Simulation summary

bare TiN(100), reaction CH3O3S* + H2 → MeSO3H + H* at a full inhibitor layer of methanesulfonic acid (bound by MeSO3H → CH3SO3* + ½ H2; 5.6 per nm²), 1.78 nm² cell, gas at 10 Pa by transition-state theory on optB88-vdW//r2SCAN+rVV10 (remark: r2SCAN+rVV10 missed its lab check on layers' densities and losses) -> E<sub>a</sub>(from adsorbed state, 250 °C) in the Arrhenius rate law 2.66 eV, common logarithm of the forward reaction rate coefficient (per second, from the adsorbed state) at 250 °C -15.3, log10(k<sub>rev</sub>/s⁻¹) at 250 °C 9.4, E<sub>a</sub> for desorption of the gaseous product (Arrhenius, 250 °C) 1.10 eV, common logarithm of k<sub>des</sub> in s⁻¹ for the volatile product at 250 °C 9.3, base-10 logarithm of the reactive sticking coefficient, 250 °C -28.3
pristine Mo(110), full inhibitor layer of pinacolborane (bound by HBpin → BC6H12O2* + ½ H2), in-plane cell area 1.54 nm², areal density of 2.6 molecules/nm² by r2SCAN+rVV10 -> diameter of the largest gap in the layer 1.2 angstrom
pristine Co(0001), reaction HfCp2Cl2 → C10H9Cl2Hf* + H* (by C-H scission; HfCp2Cl2 = dichlorobis(cyclopentadienyl)hafnium), cell footprint 0.84 nm² by r2SCAN+rVV10 -> C–H separation at the saddle point for the bond that breaks 1.52 angstrom, lower limit of the transition-state imaginary frequency 796 cm⁻¹
amorphous Al<sub>2</sub>O<sub>3</sub> with 7.2 OH/nm², reaction C11H19O2* + H2 → Hthd + H* at a full inhibitor layer of 2,2,6,6-tetramethyl-3,5-heptanedione (enol) (bound by Hthd + OH* → C11H19O2* + H2O; 1.8 per nm²), 1.11 nm² slab cell, gas phase at 10 Pa by transition-state theory on HSE06-D3(BJ)//r2SCAN+rVV10 (remark: r2SCAN+rVV10 missed its lab check on layers' densities and losses; a higher saddle may lie on the way; crowded by its periodic images; one patch of a glass that a learned potential made; the slab has a lower form) -> E<sub>a</sub>(from adsorbed state, 250 °C) in the Arrhenius rate law 1.92 eV, common logarithm of the forward reaction rate coefficient (per second, from the adsorbed state) at 250 °C -7.6, log10(k<sub>rev</sub>/s⁻¹) at 250 °C 12.9, base-10 logarithm of the reactive sticking coefficient, 250 °C -21.2
pristine Ru(0001), reaction C8H17S* + H2O → OctSH + OH* at a full inhibitor layer of 1-octanethiol (bound by OctSH → C8H17S* + ½ H2; 5.7 per nm²), 1.57 nm² slab cell, gas phase at 10 Pa by transition-state theory on r2SCAN+rVV10 (remark: this method missed its lab check on layers' densities and losses) -> common logarithm of k<sub>des</sub> in s⁻¹ for the volatile product at 250 °C 9.6, base-10 logarithm of the reactive sticking coefficient, 250 °C -22.1
hydroxylated monoclinic ZrO2(-111), with 4.5 bridging OH per nm², carrying the product of O-H* + Ru(dmpd)2 → O-Ru(dmpd)* + Hdmpd, reaction Ru(dmpd)* + H2 → RuH* + Hdmpd, cell footprint 1.33 nm² by rev-vdW-DF2//r2SCAN+rVV10 (remark: not checked against measurements; a structure isn't fully relaxed; the precursor's own reaction is doubtful) -> ΔE<sub>r</sub> for non-interacting reactants going to non-interacting products 3.17 eV, ΔE<sub>des</sub> (gaseous product) 2.98 eV
amorphous HfO<sub>2</sub> with 6.7 OH/nm², reaction O-H* + HfCl4 → O-HfCl3* + HCl at a full inhibitor layer of pinacolborane (bound by HBpin + H* → BC6H12O2* + H2; 3.3 per nm²), less one molecule per cell,, cell footprint 1.19 nm² by r2SCAN+rVV10 (remark: not checked against measurements; one patch of a glass that a learned potential made; the top may be a constrained point on the way into the layer) -> E<sub>TS</sub> − E(separated reactants) -0.58 eV, E<sub>TS</sub>(inhibited) − E<sub>TS</sub>(uninhibited), each at its best site 1.06 eV
amorphous SiO2 with 4.1 OH per nm², reaction O-[C3H9Si]* + TiI4 → O-TiI3* + [C3H9Si]I at a full inhibitor layer of (dimethylamino)trimethylsilane (bound by SiMe3(NMe2) + H* → SiC3H9* + C2H7N; 2.8 per nm²), less one molecule per cell,, 1.45 nm² cell, gas at 10 Pa by transition-state theory on ωB97M-V//r2SCAN+rVV10 (remark: not checked against measurements; one patch of a glass that a learned potential made; the slab has a lower form; with estimated vibrations) -> log10 of the net rate per site in s⁻¹ at 250 °C, for this reaction in the absence of competing ones -12.8, log10 of the net rate per site in s⁻¹ at 400 °C, for this reaction in the absence of competing ones -10.1, log10 of the net rate per site in s⁻¹ at 550 °C, for this reaction in the absence of competing ones -8.4
bare cubic TaN(100), distorted, reaction Mo(cht)(CO)3 → MoC10H8O3* (in which its C bonds to the surface's N; Mo(cht)(CO)3 = tricarbonyl(cycloheptatriene)molybdenum), 1.54 nm² cell by rev-vdW-DF2//r2SCAN+rVV10 (remark: r2SCAN+rVV10 missed its lab check on barriers; a structure isn't fully relaxed; its electronic state is in doubt; the adsorbed molecule has a nearly broken bond; the ideal slab's distortion is peculiar to this cell) -> E<sub>TS</sub> − E<sub>IS</sub>, with the adsorbed state as initial state (IS) 1.60 eV
clean NiSi(010) (Pnma setting, b the shortest axis), reaction C5H14NSi* → CH2* + C4H12NSi* at a full inhibitor layer of (dimethylamino)trimethylsilane (bound by SiMe3(NMe2) → SiC5H14N* + ½ H2; 0.9 per nm²), cell footprint 1.13 nm² by transition-state theory on optB88-vdW//r2SCAN+rVV10 (remark: r2SCAN+rVV10 missed its lab check on layers' densities and losses; the products may lie far above their lowest places; the slab has a lower form; with estimated vibrations) -> log10(k<sub>rev</sub>/s⁻¹) at 250 °C 4.5
amorphous WO3 with 4.1 OH per nm² (a model of tungsten's native oxide), carrying the product of O-H* + Ru(dmpd)2 → O-Ru(dmpd)* + Hdmpd, reaction Ru(dmpd)* + H2 → RuH* + Hdmpd, 1.46 nm² cell, gas at 10 Pa by transition-state theory on rev-vdW-DF2//r2SCAN+rVV10 (remark: not checked against measurements; one patch of a glass that a learned potential made; the precursor's own reaction is doubtful) -> E<sub>a</sub>(from adsorbed state, 250 °C) in the Arrhenius rate law 0.31 eV, common logarithm of the forward reaction rate coefficient (per second, from the adsorbed state) at 250 °C 9.7, log10(k<sub>rev</sub>/s⁻¹) at 250 °C 12.0, base-10 logarithm of the per-site forward rate in s⁻¹ at 250 °C, assuming no reverse reaction 2.7
bare W(110), reaction [C4H9S]* + AlEt3 → Et* + [C4H9S]AlEt2 (AlEt3 = triethylaluminium) at a full inhibitor layer of butanethiol (bound by BuSH → C4H9S* + ½ H2; 6.1 per nm²), less one molecule per cell,, 1.48 nm² cell by rev-vdW-DF2//r2SCAN+rVV10 (remark: not checked against measurements; from a constrained structure, not a true saddle; the reference layer relaxed to a lower form) -> E<sub>TS</sub> − E(separated reactants) 0.84 eV
clean TiN(100) slab versus an a-Si<sub>3</sub>N<sub>4</sub> slab with mixed termination (4.3 NH<sub>2</sub> + 4.3 NH per nm²), initial uptake of bis(1-dimethylamino-2-propoxo)copper with no inhibitor, precursor partial pressure 10 Pa by transition-state theory on rev-vdW-DF2//r2SCAN+rVV10 (no better than guessing on published processes) (remark: this method missed its lab check on sticking probabilities; first steps on ideal surfaces, not a film's selectivity; one patch of a glass that a learned potential made; the slab has a lower form; this approach missed its lab check on selectivity; uptake on TiN(100) may be too high) -> orders of magnitude in uptake-rate ratio, TiN(100) over Si<sub>3</sub>N<sub>4</sub>, at 150 °C 3.2, orders of magnitude in uptake-rate ratio, TiN(100) over Si<sub>3</sub>N<sub>4</sub>, at 250 °C 3.5, orders of magnitude in uptake-rate ratio, TiN(100) over Si<sub>3</sub>N<sub>4</sub>, at 350 °C 4.0
pristine Pt(111), reaction [C5H4N]* + Ru(tmm)(CO)3 → [C5H4N]Ru(tmm)(CO)2* + CO (Ru(tmm)(CO)3 = tricarbonyl(trimethylenemethane)ruthenium) at a full inhibitor layer of pyridine (bound by pyridine → C5H4N* + ½ H2; 4.2 per nm²), less one molecule per cell,, 1.67 nm² slab cell, gas phase at 10 Pa by transition-state theory on rev-vdW-DF2//r2SCAN+rVV10 (remark: not checked against measurements; from a constrained structure, not a true saddle; the final products' energy is unknown; with estimated vibrations) -> log10 of the net rate per site in s⁻¹ at 150 °C, for this reaction in the absence of competing ones -42.4, log10 of the net rate per site in s⁻¹ at 250 °C, for this reaction in the absence of competing ones -34.7, log10 of the net rate per site in s⁻¹ at 350 °C, for this reaction in the absence of competing ones -29.4
amorphous Ta<sub>2</sub>O<sub>5</sub> surface with an OH density of 4.7 nm⁻² and chemisorbed O-Mo(PhEt)(PhEt·H)* formed when Mo(PhEt)2 reacts at O-H* with H transferred to one ethylbenzene ligand, reaction Mo(PhEt)(PhEt·H)* + H2 → MoH(PhEt)* + PhEt·H2, 1.27 nm² slab cell, gas phase at 10 Pa by transition-state theory on HSE06-D3(BJ)//r2SCAN+rVV10 (remark: not checked against measurements; a lower path may exist; a structure isn't fully relaxed; includes a rearrangement of the surface; its electronic state is in doubt; one patch of a glass that a learned potential made; the precursor's own reaction is doubtful; the reference surface isn't in its lowest form; the saddle may be that of another motion; the slab has a lower form; the surface rearranged as it relaxed) -> log10 of the net rate per site in s⁻¹ at 150 °C, for this reaction in the absence of competing ones -6.9, log10 of the net rate per site in s⁻¹ at 250 °C, for this reaction in the absence of competing ones -4.6, log10 of the net rate per site in s⁻¹ at 350 °C, for this reaction in the absence of competing ones -3.0, log10 of the net rate per site in s⁻¹ at 450 °C, for this reaction in the absence of competing ones -1.8
amorphous InGaZnO<sub>4</sub> with 6.9 OH/nm², tetrakis(ethylmethylamido)hafnium adsorbed, 2.33 nm² slab cell, gas phase at 10 Pa by transition-state theory on rev-vdW-DF2//r2SCAN+rVV10 (remark: not checked against measurements; includes a rearrangement of the surface; one patch of a glass that a learned potential made; the adsorbed molecule has a nearly broken bond; the slab has a lower form) -> log10 θ<sub>mol</sub>,eq (fractional, non-reactive) at 250 °C 0.0